First-principles data

Experiment gives Sn2P2S6 (Pc) a refractive index of 2.8 (single crystal, at 1313 nm). When Sn2P2S6 (R-3, rhombohedral) is calculated with r²SCAN and r²SCAN+rVV10, the electronic permittivity is 7.54, the ionic permittivity is 25.2, the refractive index is 2.75, the birefringence is 0.852, the reflectance below the gap is 0.217 and the electronic polarisability is 39.4 Å³ per formula unit.
When Lu2MgS4 (Fd-3m) is calculated with DFT (r2SCAN), the electronic permittivity is 5.03, the ionic permittivity is 6.61, the refractive index is 2.24, the birefringence is 0.000, the reflectance below the gap is 0.147 and the electronic polarisability is 22.5 Å³ per formula unit.
When GaVO4 (Cmcm) is calculated with DFT (r2SCAN), the electronic permittivity is 4.14, the ionic permittivity is 6.26, the refractive index is 2.03, the birefringence is 0.099, the reflectance below the gap is 0.116 and the electronic polarisability is 8.39 Å³ per formula unit.
When In(NO3)3 (Cc) is calculated with DFT (r2SCAN), the electronic permittivity is 2.32, the ionic permittivity is 2.68, the refractive index is 1.52, the birefringence is 0.042, the reflectance below the gap is 0.043 and the electronic polarisability is 14.3 Å³ per formula unit.
When DyNiBi (F-43m) is calculated with DFT (r2SCAN), the electronic permittivity is 19.8, the ionic permittivity is 2.85, the refractive index is 4.45, the birefringence is 0.000, the reflectance below the gap is 0.401 and the electronic polarisability is 13.7 Å³ per formula unit.
We ran hybrid DFT (HSE06) on Ba2PrRuO6 (C2/m, monoclinic) and found that its electronic permittivity is 5.04, its refractive index is 2.25, its birefringence is 0.012, its reflectance below the gap is 0.147 and its electronic polarisability is 21.3 Å³ per formula unit.
We ran hybrid DFT (HSE06) on Th(SO4)(TeO3) (P2_1/c, monoclinic) and found that its electronic permittivity is 3.46, its refractive index is 1.86, its birefringence is 0.125, its reflectance below the gap is 0.090 and its electronic polarisability is 14.7 Å³ per formula unit.
When half-Heusler LiCdAs is calculated with DFT (r2SCAN), the electronic permittivity is 11.6, the ionic permittivity is 7.68, the refractive index is 3.41, the birefringence is 0.000, the reflectance below the gap is 0.298 and the electronic polarisability is 11.5 Å³ per formula unit.
We ran r²SCAN and r²SCAN+rVV10 on SrAg2SiSe3S (P1, triclinic) and found that its electronic permittivity is 6.57, its ionic permittivity is 6.15, its refractive index is 2.56, its birefringence is 0.262, its reflectance below the gap is 0.193 and its electronic polarisability is 29.6 Å³ per formula unit.
When V2MoO8 (C2/m, monoclinic) is calculated with DFT (r2SCAN) (remark: has imaginary modes), the electronic permittivity is 7.84, the refractive index is 2.80, the birefringence is 0.118, the reflectance below the gap is 0.224, the electronic polarisability is 22.8 Å³ per formula unit and the highest polar longitudinal frequency is 1037 cm-1.
When SrYBS4 (P21/m) is calculated with hybrid DFT (HSE06), the electronic permittivity is 5.17, the refractive index is 2.27, the birefringence is 0.109, the reflectance below the gap is 0.151 and the electronic polarisability is 20.4 Å³ per formula unit.
When MnSb2N4H8S4 (C2/c, monoclinic) is calculated with hybrid DFT (HSE06), the electronic permittivity is 5.11, the refractive index is 2.26, the birefringence is 0.275, the reflectance below the gap is 0.150 and the electronic polarisability is 34.3 Å³ per formula unit.
We ran PBEsol+U on NiV2O6 (P-1) and found that its electronic permittivity is 5.74, its ionic permittivity is 9.97, its refractive index is 2.40, its birefringence is 0.179, its reflectance below the gap is 0.169 and its electronic polarisability is 14.3 Å³ per formula unit.
We ran DFT (r2SCAN) on Ba2TaN3 (C2/c, monoclinic) and found that its electronic permittivity is 5.68, its ionic permittivity is 12.9, its refractive index is 2.38, its birefringence is 0.060, its reflectance below the gap is 0.167 and its electronic polarisability is 17.7 Å³ per formula unit.
When tavorite LiNi(SO4)F is calculated with r²SCAN+U and HSE06, the electronic permittivity is 2.58, the ionic permittivity is 4.01, the refractive index is 1.61, the birefringence is 0.038, the reflectance below the gap is 0.054 and the electronic polarisability is 7.12 Å³ per formula unit.
When K2UGeO6 (P42/m) is calculated with DFT (r2SCAN), the electronic permittivity is 3.26, the ionic permittivity is 12.8, the refractive index is 1.81, the birefringence is 0.007, the reflectance below the gap is 0.083 and the electronic polarisability is 16.7 Å³ per formula unit.
We ran r²SCAN and r²SCAN+rVV10 on BaSrAs2 (P-62m) and found that its electronic permittivity is 7.22, its ionic permittivity is 4.76, its refractive index is 2.69, its birefringence is 0.528, its reflectance below the gap is 0.209 and its electronic polarisability is 21.4 Å³ per formula unit.
When Mg3AsP (P2_1/m, monoclinic) is calculated with hybrid DFT (HSE06), the electronic permittivity is 6.38, the refractive index is 2.53, the birefringence is 0.105, the reflectance below the gap is 0.187 and the electronic polarisability is 18.7 Å³ per formula unit.
In experiments on ZnGeN2 (Pna21), the refractive index is 2.46 (film, at 632.8 nm, along c, ellipsometry). When orthorhombic ZnGeN2 (Pna2_1, orthorhombic) is calculated with hybrid DFT (HSE06), the electronic permittivity is 5.16, the refractive index is 2.27, the birefringence is 0.031, the reflectance below the gap is 0.151 and the electronic polarisability is 6.30 Å³ per formula unit.
When CsH3PO3F (P21/c) is calculated with r²SCAN and r²SCAN+rVV10, the electronic permittivity is 2.33, the ionic permittivity is 3.03, the refractive index is 1.53, the birefringence is 0.042, the reflectance below the gap is 0.043 and the electronic polarisability is 8.81 Å³ per formula unit.
We ran hybrid DFT (HSE06) on La3Sc5O12 (Ia-3d, cubic) and found that its electronic permittivity is 3.84, its refractive index is 1.96, its birefringence is 0.000, its reflectance below the gap is 0.105 and its electronic polarisability is 33.0 Å³ per formula unit.
When TiW(PO4)3 (R3c, rhombohedral) is calculated with r²SCAN+U and HSE06 (remark: has imaginary modes), the electronic permittivity is 3.36, the refractive index is 1.83, the birefringence is 0.043, the reflectance below the gap is 0.086, the electronic polarisability is 24.3 Å³ per formula unit and the highest polar longitudinal frequency is 1263 cm-1.
We ran r²SCAN and r²SCAN+rVV10 on Hf3ZrS8 (R-3m, rhombohedral) and found that its electronic permittivity is 7.38, its ionic permittivity is 19.2, its refractive index is 2.72, its birefringence is 0.851, its reflectance below the gap is 0.213 and its electronic polarisability is 44.9 Å³ per formula unit.
We ran hybrid DFT (HSE06) on K2CdP2O7 (C2/c, monoclinic) and found that its electronic permittivity is 2.57, its refractive index is 1.60, its birefringence is 0.007, its reflectance below the gap is 0.054 and its electronic polarisability is 13.6 Å³ per formula unit.
When KMnF3 (Pm-3m) is measured, the electronic permittivity is 2.1 (cubic, 300 K, infrared reflection) and the refractive index is 1.4472 (cubic, at 579.1 nm, 298 K). When cubic KMnF3 is calculated with r²SCAN+U and HSE06, the electronic permittivity is 2.16, the ionic permittivity is 9.81, the refractive index is 1.47, the birefringence is 0.000, the reflectance below the gap is 0.036 and the electronic polarisability is 4.91 Å³ per formula unit.
When LaGaO3 (Pm-3m, cubic) is calculated with hybrid DFT (HSE06), the electronic permittivity is 4.47, the refractive index is 2.12, the birefringence is 0.000, the reflectance below the gap is 0.128 and the electronic polarisability is 7.47 Å³ per formula unit.
When MnTi3V2(PO4)6 (R3, rhombohedral) is calculated with hybrid DFT (HSE06), the electronic permittivity is 3.50, the refractive index is 1.87, the birefringence is 0.140, the reflectance below the gap is 0.092 and the electronic polarisability is 48.0 Å³ per formula unit.
We ran r²SCAN and r²SCAN+rVV10 on Ag2HgGeTe2S2 (C2, monoclinic) and found that its electronic permittivity is 10.5, its ionic permittivity is 5.56, its refractive index is 3.24, its birefringence is 0.199, its reflectance below the gap is 0.279 and its electronic polarisability is 38.4 Å³ per formula unit.
We ran hybrid DFT (HSE06) on Cr2OSe (P2_1/m, monoclinic) and found that its electronic permittivity is 7.95, its refractive index is 2.82, its birefringence is 0.109, its reflectance below the gap is 0.227 and its electronic polarisability is 10.2 Å³ per formula unit.
We ran hybrid DFT (HSE06) on Rb2CrCl5·H2O (Pnma) and found that its electronic permittivity is 2.70, its refractive index is 1.64, its birefringence is 0.058, its reflectance below the gap is 0.059 and its electronic polarisability is 21.3 Å³ per formula unit.
We ran hybrid DFT (HSE06) on Zn2SnSiN4 (I-4, tetragonal) and found that its electronic permittivity is 5.29, its refractive index is 2.30, its birefringence is 0.011, its reflectance below the gap is 0.155 and its electronic polarisability is 13.2 Å³ per formula unit.
We ran hybrid DFT (HSE06) on CaSi2O5 (P-1, triclinic) and found that its electronic permittivity is 2.97, its refractive index is 1.72, its birefringence is 0.041, its reflectance below the gap is 0.070 and its electronic polarisability is 7.80 Å³ per formula unit.